HSE06 predicts that TaTiPbRbS6 (P21/m, #11) has a calculated smallest valence-to-conduction band separation at the same k-point of 1.17 eV. HSE06 predicts that In2ZnAs2I2 (Pmn21, #31) has a calculated smallest valence-to-conduction band separation at the same k-point of 0.90 eV.